Simulation summary

| Crystal | Space group | System | Method | Remark | Result |
|---|---|---|---|---|---|
| Sc3B5N8 | P3m1 | - | r2SCAN+D3(BJ)+SOC | - | average DOS within approximately ±0.4 eV of the Fermi level 0.252 states/eV per atom |
| PtPdGeSi | Cm, no. 8 | - | PBE | - | average DOS within approximately ±0.4 eV of the Fermi level 0.260 states/eV per atom |
| copper gallium selenide (CuGaSe2) | Pmn21, no. 31 | - | PBE | - | average DOS within approximately ±0.4 eV of the Fermi level 0.115 states/eV per atom; energy per atom referenced to the I-42d atomic arrangement 57.44 meV per atom |
| Mo2VReS8 | Pmm2 | +3% biaxial strain in the (010) plane, other dimensions held | LDA | - | average DOS within approximately ±0.4 eV of the Fermi level 0.361 states/eV per atom; E_strained − E_unstrained 21.39 meV per atom; mean in-plane stress (negative in compression) 6.819 GPa |
| Fe-Pt-Ni compound Fe2PtNi9 | P4/mmm, no. 123 | - | PW91 | - | average DOS within approximately ±0.4 eV of the Fermi level 1.045 states/eV per atom; spin polarisation of the electronic states near the Fermi level -50.72 %; largest on-site spin moment 2.818 μB |
| Mo3ReSe8 | Pmm2 | - | optB88-vdW | - | average DOS within approximately ±0.4 eV of the Fermi level 0.248 states/eV per atom |
| GeSi2C3 | C2/m, no. 12 | - | PBEsol | - | average DOS within approximately ±0.4 eV of the Fermi level 0.175 states/eV per atom |
| MgZn4CuO6 | P3m1 | on the lattice of MgZn4CdO6 | RPBE | - | average DOS within approximately ±0.4 eV of the Fermi level 0.251 states/eV per atom; spin polarisation of the electronic states near the Fermi level -36.44 %; largest on-site spin moment 0.349 μB |
| hafnium zirconium titanium nitride (HfZr2TiN4) | Pmm2, no. 25 | Pmm2-ordered, unlike-pair fraction 62% | r2SCAN | - | average DOS within approximately ±0.4 eV of the Fermi level 0.288 states/eV per atom |
| NiCo2As2Cl2 | Cm, no. 8 | sheared by +2.25% between the [010] and [001] axes | PBEsol | - | average DOS within approximately ±0.4 eV of the Fermi level 0.527 states/eV per atom; E_strained − E_unstrained 0.906 meV per atom; τ 0.821 GPa |
| MnFe2 | C2/m | -2.25% uniaxial strain along [100] | revPBE | doubtful | average DOS within approximately ±0.4 eV of the Fermi level 1.071 states/eV per atom; largest on-site spin moment 1.453 μB |
| Si8C7Ge | P3m1 | at 2 GPa | r2SCAN | - | average DOS within approximately ±0.4 eV of the Fermi level 0.095 states/eV per atom |
| Al2NP | R3m, no. 160 | Pm-ordered, unlike-pair fraction 50% | PBE | - | average DOS within approximately ±0.4 eV of the Fermi level 0.086 states/eV per atom |
| Al2B4N5As | P3m1, no. 156 | - | optB88-vdW | - | average DOS within approximately ±0.4 eV of the Fermi level 0.153 states/eV per atom |
| V2TaMoS8 | P-6m2 | +0.75% biaxial strain in the (0001) plane | PBEsol | - | average DOS within approximately ±0.4 eV of the Fermi level 0.417 states/eV per atom; spin polarisation of the electronic states near the Fermi level -17.43 %; largest on-site spin moment 0.955 μB |
| Th2Sb2TeSe | P21/m | at 3 GPa | optB86b-vdW | - | average DOS within approximately ±0.4 eV of the Fermi level 0.537 states/eV per atom |